compound  symmetry  system  functional  result
(100)-oriented BaAu3Ge surface  I4mm  film thickness 9.5 Å  DFT (PBEsol)  surface energy γ 0.76 J m⁻²
BaSr2CaMg4Co4Ga8  I4/mmm  -  r2SCAN+rVV10  density of states within about 0.4 eV of the Fermi energy 0.520 states/eV per atom
In3Sn  P4/mmm  -  HSE06 hybrid DFT  density of states within about 0.4 eV of the Fermi energy 0.445 states/eV per atom
perovskite Ti3AlC  -  -  vdW-DF3-opt2  density of states within about 0.4 eV of the Fermi energy 0.687 states/eV per atom
Hf8Al3GaN4  R-3m  -  DFT (PBEsol)  density of states within about 0.4 eV of the Fermi energy 0.333 states/eV per atom; ΔE_mix vs. R-3m Hf2GaN and R-3m Hf2AlN 2.952 meV atom⁻¹
AgGaO2  Pna21  (100) surface, 8.2 Å film  HSE06 hybrid DFT  conduction band minimum below the vacuum level 4.55 eV
Fr6Rb2Cu5Ag3  Fmmm  -  DFT (PBEsol)  bulk modulus B0 11 GPa
molybdenum monoboride  C2/c  Mg incorporated on the Mo sublattice, sublattice concentration 1/14  r2SCAN meta-GGA  density of states within about 0.4 eV of the Fermi energy 0.394 states/eV per atom
PdAu3In3Sn3  P3m1  -  HISS  theoretical band gap 0.00 eV
Zr6AlGaP  P-6  -  r2SCAN meta-GGA  polycrystalline transverse sound velocity 3.331 km s⁻¹; Debye temperature from elastic constants 404.7 K
(0001)-oriented Rh2Au3Zn4 surface  P-3m1  film thickness 8.2 Å  HSE06 hybrid DFT  electron work function 4.58 eV
SrLaIr  P2_1/m  Pt incorporated on the Ir sublattice, sublattice concentration 1/8  v2-sregTM  density of states within about 0.4 eV of the Fermi energy 0.600 states/eV per atom